NbO4Ti in I41md; r2SCAN+U; average electron effective mass: 1.70 mₑ
As3La2Y in I4/mmm; r2SCAN+rVV10 (remark: metallic, and in good metals electrons carry most of the heat); B/G ratio: 1.56; compressional wave velocity: 4.85 km s⁻¹; transverse acoustic velocity: 2.85 km s⁻¹; average speed of sound: 3.16 km s⁻¹; Debye temp.: 311 K; amorphous limit of the lattice thermal conductivity: 0.64 W/mK
NiO9P2W in Pnma; r2SCAN+U; total magnetic moment per atom: 0.15 μB per atom
Be2Hf2Tl in Cmmm; DFT (r2SCAN); volume-normalised absorption cross-section of a small spherical particle in water over 400–700 nm: 13 μm²/μm³; volume-normalised absorption cross-section of a small spherical particle in water over 700–1350 nm: 5.7 μm²/μm³
BrCl4NSc4 in C2/m; DFT (r2SCAN); calculated band gap Eg: 0.00 eV
Al4GePd3Sr2 in P-4m2; DFT (r2SCAN); principal EFG component Vzz at the Sr site: -2.61 ×10²¹ V/m²; electric field gradient asymmetry η at the strontium nucleus: 0.95; magnitude of the Sr quadrupole coupling constant: 19.3 MHz; highest NQR transition frequency for Sr: 2.97 MHz; principal EFG component Vzz at the Ge site: -11.9 ×10²¹ V/m²; electric field gradient asymmetry η at the germanium nucleus: 0.00
NiPdSn2Sr in I-4m2; DFT (r2SCAN); principal EFG component Vzz at the Sr site: -2.00 ×10²¹ V/m²; electric field gradient asymmetry η at the strontium nucleus: 0.00; magnitude of the Sr quadrupole coupling constant: 14.7 MHz; highest NQR transition frequency for Sr: 2.45 MHz; principal EFG component Vzz at the Ni site: -0.43 ×10²¹ V/m²; electric field gradient asymmetry η at the nickel nucleus: 0.00
InO2W in C2/m; r2SCAN+U; closest W–O contact distance: 2.13 Å; closest In–O contact distance: 2.31 Å
Al5Bi3S12 in Ia-3d; r2SCAN shifted to the HSE06 gap+SOC; refractive index n (λ → ∞): 2.94; high-frequency relative permittivity: 8.63; n at 589 nm: 3.44; photon energy at which the direct absorption coefficient reaches 1 μm⁻¹: 2.30 eV; calculated absorption onset relative to the band gap: 0.06 eV; photon energy at which the direct absorption coefficient reaches 10 μm⁻¹: 2.54 eV
Al9Ca2Rh3 in C2/c; DFT (r2SCAN); average QTAIM atomic volume of Ca: 13.1 Å^3; average QTAIM atomic volume of Rh: 35.0 Å^3; average QTAIM atomic volume of Al: 11.7 Å^3
La3Ni2Pt6Rh in R-3m; DFT (r2SCAN); elastic tensor component C11: 265 GPa; elastic tensor component C12: 133 GPa; elastic tensor component C13: 105 GPa; elastic tensor component C33: 253 GPa; elastic tensor component C44: 53.0 GPa; elastic tensor component C14: 10.9 GPa
Co3Mn3S8 in R-3m; DFT (r2SCAN); average QTAIM atomic volume of Co: 9.4 Å^3; average QTAIM atomic volume of Mn: 12.3 Å^3; average QTAIM atomic volume of S: 21.0 Å^3
Ga2La2Rh in C2/m; DFT (r2SCAN); bulk elastic modulus: 65 GPa
SrCuInS3 in P21/m; DFT (r2SCAN); elastic tensor component C44: 28.4 GPa; elastic tensor component C55: 32.2 GPa; elastic tensor component C66: 36.0 GPa; elastic tensor component C15: -3.4 GPa; elastic tensor component C25: 0.9 GPa; elastic tensor component C35: 3.7 GPa
F7Rb2W in C2/c; r2SCAN+U; mean W spin moment together with the spin it induces in its surroundings: 1 μB
In2Mg4PtRh in P-6m2; DFT (r2SCAN); bulk elastic modulus: 86 GPa